Simulation summary

| Compound | Symmetry | Case | Method | Remark | Result |
|---|---|---|---|---|---|
| TlNbF8 | Amm2, #38 | - | HSE06 | - | computed smallest direct gap 4.306 eV |
| YHfNi2 | P4/mmm, #123 | - | MACE-MPA-0 (machine-learned potential) | - | bulk modulus 96 GPa |
| ordered Cd0.6Mg0.4Se0.6Te0.4 | R3m, #160 | at 4 gigapascals | PBEsol | - | volume 22.2 Å³ per atom |
| RePt3 | P63/mmc | - | optB88-vdW | doubtful: it includes the strain energy of another functional's geometry | energy of formation 0.07 eV per atom |